{"compound": "GaAlPSb", "space_group": "P3m1, no. 156", "method": "GGA-PBEsol", "cell volume per atom [Å^3/atom]": 24.5}
{"compound": "MnPdPtO6", "space_group": "P-31c, no. 163", "system": "↑↓↑↓ spin stacking of (0001) planes", "method": "HSE", "calculated band gap [eV]": 2.69}
{"compound": "Sr2SeI2", "space_group": "P-3m1, no. 164", "system": "keeping the Sr2TeI2 lattice", "method": "r2SCAN+D3(BJ)", "median optical transition energy [eV]": 6.953}
{"compound": "KBi2NbO6", "space_group": "R3, no. 146", "method": "LDA", "remark": "doubtful", "m_h* (harmonic average over directions) [m₀]": 2.201}
{"compound": "SiGeO4", "space_group": "I-4, no. 82", "method": "SevenNet-l3i5 (machine-learned potential)", "cell volume per atom [Å^3/atom]": 16.0}
{"compound": "Mg2Au10AlGa", "space_group": "P-4m2", "method": "GGA-PBEsol", "formation energy [eV per atom]": -0.26}
{"compound": "LaInCuTeSe2", "space_group": "Pm, no. 6", "method": "SOGGA", "electronic DOS in a window of about ±0.4 eV centered on the Fermi energy [states/eV per atom]": 0.434}
{"compound": "Ga6PAs5", "space_group": "C2, no. 5", "system": "+1% strain applied along the [100] axis", "method": "HSE", "cell volume per atom [Å^3/atom]": 22.6}
{"compound": "Nb4Sn3", "space_group": "I4/mmm", "method": "GGA-PBEsol", "formation energy [eV per atom]": -0.18}
{"compound": "Ta2Co3Al", "space_group": "P4/mmm", "method": "PET-OMat-S (machine-learned potential)", "Hill shear modulus [GPa]": 65.24, "Young's modulus (Voigt–Reuss–Hill average) [GPa]": 176.1, "elastic tensor component C11 [GPa]": 258.3, "elastic tensor component C12 [GPa]": 145.1, "elastic tensor component C13 [GPa]": 170.6, "elastic tensor component C33 [GPa]": 275.3}
{"compound": "Cs2BaSn2Te4", "space_group": "C2/m, no. 12", "method": "MACE-MPA-0+D3(BJ) (machine-learned potential)", "frequency of the lowest Γ-point optical mode (negative values denote imaginary frequencies) [cm⁻¹]": 27.28}
{"compound": "InAl4AsPSb3", "space_group": "Cm", "method": "GGA-PBEsol", "cell volume per atom [Å^3/atom]": 26.8}
{"compound": "MgCdZnHgS4", "space_group": "Pmm2, no. 25", "method": "AM05", "cell volume per atom [Å^3/atom]": 23.1}
{"compound": "Be2Zn2STe3", "space_group": "Pmm2, no. 25", "system": "P = 0.5 GPa", "method": "GGA-PBEsol", "threshold energy for strong absorption (10 per micrometer) [eV]": 2.822, "R at 589 nm [%]": 28.23, "589 nm refractive index": 3.265, "Im(ñ) at 589 nm": 0.075, "193 nm refractive index": 1.654, "Im(ñ) at 193 nm": 2.686}
{"compound": "MoCoGe", "space_group": "Pnma, no. 62", "system": "P = 2 GPa", "method": "GGA-PBEsol", "cell volume per atom [Å^3/atom]": 13.0}
{"compound": "MgNbRuAl", "space_group": "F-43m, no. 216", "method": "N12", "remark": "doubtful", "mean high-frequency relative permittivity": 29.92, "zero-frequency electronic refractive index (directional average)": 5.470}